DFT results

compound & system & theory & remark & result \\
\hline
H3PO4-promoted Si–N hydrolysis of the silicon nitride model cluster Si(NH2)3-NHSi(OH)3 in water & 3 further explicit waters, etchant at 1 mol/L, associative path & r²SCAN-D4/SMD//B3LYP-D4 & this method missed its lab check & G(reactant complex) − G(separated reactants) at 25 °C -31.2 kJ/mol; G(TS1) − G(separated reactants) for Si–O formation at 25 °C 0.3 kJ/mol; free energy of intermediate 1 (adduct) at 25 °C with respect to the separated reactants -44.4 kJ/mol; second-intermediate free energy referenced to the free reactants (adduct, 25 °C) -83.3 kJ/mol; free energy of the third transition state (2 hydrogen transfers) relative to the isolated reactants at 25 °C -50.2 kJ/mol; relative Gibbs energy of intermediate 3 (adduct, 25 °C, separated reactants = 0) -65.9 kJ/mol \\
Ge-Ge oxidation in GeH(GeH3)(SiH3)-GeH3 (SiGe model cluster) by H2O2(aq) & 3 further explicit waters, etchant at 1 mol/L, one-step oxidation & ωB97M-V/C-PCM//B3LYP-D4 & this method missed its lab check & G(reactant complex) − G(separated reactants) at 25 °C 44.9 kJ/mol; ΔG of the product complex vs. separated reactants (25 °C) -303.3 kJ/mol \\
Ge–H oxidation reaction of GeH3-H with the HO2⁻ ion in aqueous solution & 3 further explicit waters, etchant at 1 mol/L, one-step oxidation & PBE0-D3(BJ)/SMD//B3LYP-D4 & this method missed its lab check & G(reactant complex) − G(separated reactants) at 25 °C 16.1 kJ/mol; Gibbs energy of the transition state relative to the separated reactants (Ge-O forms, H-O forms, Ge-H breaks, O-O breaks and H transfer, 25 °C) 115.1 kJ/mol; ΔG of the product complex vs. separated reactants (25 °C) -341.3 kJ/mol \\
the aqueous oxidation of the Si-Si bond of Si(SiH3)(CH3)(OH)-SiH3 (a cluster model of silicon with carbon) by H2O2 & 3 further explicit waters, etchant at 1 mol/L, multistep oxidation & PBE0-D3(BJ)/SMD//B3LYP-D4 & this method missed its lab check & G(reactant complex) − G(separated reactants) at 25 °C 19.9 kJ/mol; relative Gibbs free energy of TS1 (Si-O bond forming and 2 H transfers, 25 °C, separated reactants set to zero) 102.6 kJ/mol; free energy of the adduct intermediate relative to the isolated reactants at 25 °C 93.1 kJ/mol; G(TS2) − G(separated reactants) at 25 °C (TS2: Si–O formation, Si–Si and O–O cleavage, 2 H transfers) 106.4 kJ/mol; ΔG of the product complex vs. separated reactants (25 °C) -491.7 kJ/mol \\
the aqueous cleavage of the In-O bond of In(OH)2(H2O)-OZn(OH)(H2O)2 (a cluster model of an oxide of In, Ga, Zn or Sn, such as IGZO or ITO) by acid hydrolysis with H3O⁺ & 3 further explicit waters, etchant at 1 mol/L, hydrolysis & ωB97M-V/SMD//B3LYP-D4 & this method missed its lab check; includes the metal's uptake of water; the metal may hold too few waters; forms with a further bridge, which can be much lower, were left out & G(reactant complex) − G(separated reactants) at 25 °C -46.4 kJ/mol; Gibbs free energy of activation for In–O bond cleavage at 25 °C relative to the separated reactants 2.2 kJ/mol; ΔG of the product complex vs. separated reactants (25 °C) -19.2 kJ/mol \\
aqueous cleavage of the Hf-N bond of Hf(NH2)3-NHHf(NH2)3 (a cluster model of a nitrogen-rich nitride of Hf) by OH⁻ & 3 further explicit waters, etchant at 1 mol/L, hydrolysis & r²SCAN-D4/SMD//B3LYP-D4 & this method missed its lab check; includes the metal's uptake of water; the metal may hold too few waters; forms with a further bridge, which can be much lower, were left out & G(reactant complex) − G(separated reactants) at 25 °C -270.0 kJ/mol; Gibbs free energy of activation for Hf–N bond cleavage at 25 °C relative to the separated reactants -224.2 kJ/mol; ΔG of the product complex vs. separated reactants (25 °C) -291.6 kJ/mol \\
reaction SiH2(SiH3)-SiH3 + F⁻ (Si-Si cleavage, aqueous, Si cluster model) & 1 further explicit water, etchant at 1 mol/L, associative path & PBE0-D3(BJ)/SMD//B3LYP-D4 & this method missed its lab check; with so few waters the separated reactants lie too high, so the etchant seems too reactive & G(reactant complex) − G(separated reactants) at 25 °C 25.2 kJ/mol; G(TS1) − G(separated reactants) for Si–F formation at 25 °C 29.1 kJ/mol; free energy of intermediate 1 (adduct) at 25 °C with respect to the separated reactants 18.0 kJ/mol; free energy of the Si–Si cleavage transition state TS2 at 25 °C relative to the reactants at infinite separation 64.2 kJ/mol; G(INT2) − G(separated reactants) at 25 °C (bond broken, new group on the center) 57.9 kJ/mol; relative Gibbs energy of IM3 at 25 °C (bond broken, new group bound to the center, separated reactants = 0) 64.5 kJ/mol \\
Si-O bond-breaking step for hydridosilsesquioxane (cluster model SiH(OH)2-OSiH3) reacting with F⁻ in water & 3 further explicit waters, etchant at 1 mol/L, associative path & ωB97M-V/C-PCM//B3LYP-D4 & this method missed its lab check & G(reactant complex) − G(separated reactants) at 25 °C 9.4 kJ/mol; G(TS1) − G(separated reactants) for Si–F formation at 25 °C 30.3 kJ/mol; free energy of the adduct intermediate relative to the isolated reactants at 25 °C 16.8 kJ/mol; G_rel(TS2) at 25 °C (Si–O bond rupture, isolated reactants = 0) 48.0 kJ/mol; ΔG of the product complex vs. separated reactants (25 °C) 29.0 kJ/mol \\
oxidation of the Ge–Si bond in the SiGe cluster model GeH2(SiH3)-SiH3 by H2SO5 in aqueous solution & 3 further explicit waters, etchant at 1 mol/L, its parts already together, one-step oxidation & ωB97M-V/SMD//B3LYP-D4 & this method missed its lab check & G(reactant complex) − G(separated reactants) at 25 °C 30.4 kJ/mol; Gibbs energy of the transition state relative to the separated reactants (Ge-O forms, Si-O forms, Ge-Si breaks, O-O breaks and 2 H transfers, 25 °C) 130.4 kJ/mol; ΔG of the product complex vs. separated reactants (25 °C) -418.9 kJ/mol \\
OH⁻ attack in aqueous solution that breaks the Si–Si bond of Si(OH)-Si below the dimer of a nine-atom Si(100) cluster passivated with hydrogen & 3 further explicit waters, etchant at 1 mol/L, associative path & PBE0-D3(BJ)/SMD//B3LYP-D4 & this method missed its lab check & G(reactant complex) − G(separated reactants) at 25 °C -19.6 kJ/mol; Gibbs energy of activation for TS1 measured from the separated reactants (Si-O formation and H transfer, 25 °C) 40.2 kJ/mol; free energy of intermediate 1 (adduct) at 25 °C with respect to the separated reactants 10.4 kJ/mol; free energy of the Si–Si cleavage transition state TS2 at 25 °C relative to the reactants at infinite separation 15.1 kJ/mol; G(INT2) − G(separated reactants) at 25 °C (bond broken, new group on the center) -7.1 kJ/mol; ΔG(separated reactants → H-transfer TS3) at 25 °C 1.3 kJ/mol \\
Si–Si oxidation by HO2⁻(aq) in silicon modeled as the Si(OH)3-SiH3 cluster & no further explicit waters, etchant at 1 mol/L, multistep oxidation & LC-ωPBE-D3(BJ)/SMD//B3LYP-D4 & this method missed its lab check; with so few waters the separated reactants lie too high, so the etchant seems too reactive & G(reactant complex) − G(separated reactants) at 25 °C -28.1 kJ/mol; Gibbs energy of activation for TS1 measured from the separated reactants (Si-O formation and H transfer, 25 °C) 7.0 kJ/mol; free energy of the adduct intermediate relative to the isolated reactants at 25 °C -24.1 kJ/mol; G_rel of TS2 (Si–O formation + Si–Si scission + O–O scission + H transfer, 25 °C, zero at isolated reactants) 16.2 kJ/mol; ΔG of the product complex vs. separated reactants (25 °C) -561.7 kJ/mol \\
the aqueous cleavage of the Ge-Si bond of Ge(GeH3)2(OH)-SiH3 (a cluster model of SiGe) by HF & 3 further explicit waters, etchant at 1 mol/L, direct path with no adduct & PBE0-D3(BJ)/SMD//B3LYP-D4 & this method missed its lab check & G(reactant complex) − G(separated reactants) at 25 °C 13.3 kJ/mol; ΔG(TS) vs. isolated reactants at 25 °C (Ge–F formation, Ge–Si scission, 2 H transfers) 152.0 kJ/mol; ΔG of the product complex vs. separated reactants (25 °C) 5.6 kJ/mol \\
Si(OH)3–NHSi(CH3)3 + H3O⁺(aq) (Si–N acid hydrolysis, SiCN cluster model) & 3 further explicit waters, etchant at 1 mol/L, associative path & r²SCAN-D4/SMD//B3LYP-D4 & this method missed its lab check & G(reactant complex) − G(separated reactants) at 25 °C -1.9 kJ/mol; free energy of the adduct intermediate relative to the isolated reactants at 25 °C 11.5 kJ/mol; ΔG(separated reactants → TS2) for Si–N bond cleavage with 2 transfers of H at 25 °C 30.6 kJ/mol; ΔG of the product complex vs. separated reactants (25 °C) -61.4 kJ/mol \\
OH⁻-induced Ge–Ge cleavage of GeH2F-GeH3 in water (cluster model for Ge) & 3 further explicit waters, etchant at 1 mol/L, associative path & LC-ωPBE-D3(BJ)/SMD//B3LYP-D4 & this method missed its lab check & G(reactant complex) − G(separated reactants) at 25 °C 37.3 kJ/mol; free energy of intermediate 1 (adduct) at 25 °C with respect to the separated reactants -0.7 kJ/mol; G(INT2) − G(separated reactants) at 25 °C (bond broken, new group on the center) 77.1 kJ/mol; ΔG(separated reactants → H-transfer TS3) at 25 °C 88.1 kJ/mol; ΔG of the product complex vs. separated reactants (25 °C) -5.7 kJ/mol \\
aqueous SiH3-H + OH⁻ reaction (Si-H bond broken) & 3 further explicit waters, etchant at 1 mol/L, associative path & DLPNO-CCSD(T)/CBS//B3LYP-D4 plus ωB97M-V/SMD solvation & this method missed its lab check & G(reactant complex) − G(separated reactants) at 25 °C 28.5 kJ/mol; G(TS1) − G(separated reactants) for Si–O formation at 25 °C 55.4 kJ/mol; free energy of intermediate 1 (adduct) at 25 °C with respect to the separated reactants 39.7 kJ/mol; G_rel(TS2) at 25 °C (Si–H bond rupture, isolated reactants = 0) 73.6 kJ/mol; G(INT2) − G(separated reactants) at 25 °C (bond broken, new group on the center) 50.3 kJ/mol; ΔG(separated reactants → H-transfer TS3) at 25 °C 54.6 kJ/mol \\
HF-promoted Si–N hydrolysis of the silicon nitride model cluster Si(OH)3-NHSiH3 in water & 3 further explicit waters, etchant at 1 mol/L, associative path & PBE0-D3(BJ)/SMD//B3LYP-D4 & this method missed its lab check & G(reactant complex) − G(separated reactants) at 25 °C 19.3 kJ/mol; G(TS1) − G(separated reactants) for Si–O formation at 25 °C 51.9 kJ/mol; free energy of the adduct intermediate relative to the isolated reactants at 25 °C 31.9 kJ/mol; ΔG of the product complex vs. separated reactants (25 °C) -29.2 kJ/mol \\
aqueous cleavage of the Ti-N bond of Ti(OOH)(OH)2-NHTi(OH)3 (a cluster model of titanium nitride in peroxide) by H2O2 (keeping its O-O bond) & 3 further explicit waters, etchant at 1 mol/L, a path on which the metal first binds the new group & LC-ωPBE-D3(BJ)/SMD//B3LYP-D4 & this method missed its lab check; includes the metal's uptake of water; the metal may hold too few waters; forms with a further bridge, which can be much lower, were left out & G(reactant complex) − G(separated reactants) at 25 °C 11.3 kJ/mol; G(TS1) − G(separated reactants) for Ti–O formation at 25 °C 23.6 kJ/mol; G_rel of the intermediate after coordination of a new non-water ligand to the metal and before bond cleavage (25 °C, reference: separated reactants) 8.1 kJ/mol; G_rel(TS2) at 25 °C (Ti–N bond rupture, isolated reactants = 0) 60.1 kJ/mol; ΔG of the product complex vs. separated reactants (25 °C) -58.9 kJ/mol \\
B(OH)2–OB(OH)2 + H3O⁺(aq) (B–O acid hydrolysis, B2O3 cluster model) & 3 further explicit waters, etchant at 1 mol/L, associative path & ωB97M-V/SMD//B3LYP-D4 & this method missed its lab check; probably too high, as the hydronium must stay beside the bond & G(reactant complex) − G(separated reactants) at 25 °C 27.4 kJ/mol; G(TS1) − G(separated reactants) for B–O formation at 25 °C 62.3 kJ/mol; free energy of intermediate 1 (adduct) at 25 °C with respect to the separated reactants 54.2 kJ/mol; ΔG(separated reactants → TS2) at 25 °C (H transfer) 59.4 kJ/mol; second-intermediate free energy referenced to the free reactants (adduct, 25 °C) 59.1 kJ/mol; Gibbs energy of the third activated complex (breaking of the B-O bond and transfer of H) minus that of the separated reactants at 25 °C 62.2 kJ/mol \\
aqueous reaction of HF with [In(OH)3-NH2]⁻, a cluster representing InN in base, to break the In-N bond & 3 further explicit waters, etchant at 1 mol/L, a path on which the metal first binds the new group & LC-ωPBE-D3(BJ)/SMD//B3LYP-D4 & this method missed its lab check; includes the metal's uptake of water; the metal may hold too few waters & G(reactant complex) − G(separated reactants) at 25 °C -87.2 kJ/mol; G(TS1) − G(separated reactants) for In–F formation at 25 °C -61.9 kJ/mol; G_rel of the intermediate after coordination of a new non-water ligand to the metal and before bond cleavage (25 °C, reference: separated reactants) -100.8 kJ/mol; G_rel(TS2) at 25 °C (In–N bond rupture, isolated reactants = 0) -61.0 kJ/mol; ΔG of the product complex vs. separated reactants (25 °C) -65.0 kJ/mol \\
aqueous cleavage of the Al-N bond of [Al(OH)3-NH2]⁻ (a cluster model of AlN in an alkali) by water & 3 further explicit waters, in pure water, hydrolysis & DLPNO-CCSD(T)/CBS//B3LYP-D4 plus ωB97M-V/SMD solvation & this method missed its lab check; includes the metal's uptake of water; the metal may hold too few waters & G(reactant complex) − G(separated reactants) at 25 °C -45.6 kJ/mol; Gibbs free energy of activation for Al–N bond cleavage at 25 °C relative to the separated reactants -42.2 kJ/mol; ΔG of the product complex vs. separated reactants (25 °C) -61.4 kJ/mol \\
aqueous cleavage of the Si-O bond of SiF2-O in the ring SiF2O(SiH2O)4 (a cluster model of SiO2) by HF with H3O⁺ & 3 further explicit waters, etchant at 1 mol/L, its parts already together, associative path & LC-ωPBE-D3(BJ)/SMD//B3LYP-D4 & this method missed its lab check & G(reactant complex) − G(separated reactants) at 25 °C 38.2 kJ/mol; Gibbs energy of activation for TS1 measured from the separated reactants (Si-F formation and H transfer, 25 °C) 57.0 kJ/mol; free energy of intermediate 1 (adduct) at 25 °C with respect to the separated reactants 42.5 kJ/mol; second-intermediate free energy referenced to the free reactants (adduct, 25 °C) 49.1 kJ/mol; ΔG of the product complex vs. separated reactants (25 °C) 36.5 kJ/mol \\
the aqueous cleavage of the Al-N bond of Al(OH)2(H2O)-NHAl(OH)2(H2O) (a cluster model of AlN) by OH⁻ & 3 further explicit waters, etchant at 1 mol/L, hydrolysis & ωB97M-V/C-PCM//B3LYP-D4 & this method missed its lab check; includes the metal's uptake of water; the metal may hold too few waters; forms with a further bridge, which can be much lower, were left out & G(reactant complex) − G(separated reactants) at 25 °C -66.7 kJ/mol; Gibbs free energy of activation for Al–N bond cleavage at 25 °C relative to the separated reactants -28.0 kJ/mol; ΔG of the product complex vs. separated reactants (25 °C) -99.2 kJ/mol \\
aqueous cleavage of the Si-N bond of Si(OH)3-NH2 (a cluster model of silicon nitride) by water (helped by NH4⁺) & 3 further explicit waters, etchant at 1 mol/L, associative path & LC-ωPBE-D3(BJ)/SMD//B3LYP-D4 & this method missed its lab check & G(reactant complex) − G(separated reactants) at 25 °C 25.0 kJ/mol; Gibbs energy of activation for TS1 measured from the separated reactants (Si-O formation and H transfer, 25 °C) 35.4 kJ/mol; free energy of intermediate 1 (adduct) at 25 °C with respect to the separated reactants 30.7 kJ/mol; G(TS2, 2 H transfers) − G(separated reactants) at 25 °C 27.0 kJ/mol; second-intermediate free energy referenced to the free reactants (adduct, 25 °C) -3.4 kJ/mol; Gibbs energy ΔG of the Si–N bond-breaking transition state TS3 at 25 °C referenced to infinitely separated reactants 13.6 kJ/mol \\
reaction Si(SiH3)2(OH)-SiH3 + F⁻ (Si-Si cleavage, aqueous, Si cluster model) & 4 further explicit waters, etchant at 1 mol/L, associative path & ωB97M-V/SMD//B3LYP-D4 & this method missed its lab check & G(reactant complex) − G(separated reactants) at 25 °C 18.4 kJ/mol; G(TS1) − G(separated reactants) for Si–F formation at 25 °C 46.1 kJ/mol; free energy of the adduct intermediate relative to the isolated reactants at 25 °C 21.9 kJ/mol; free-energy change at 25 °C on going from the separated reactants to the second transition state (in which Si–Si breaks and H is transferred) 64.5 kJ/mol; ΔG of the product complex vs. separated reactants (25 °C) -63.9 kJ/mol \\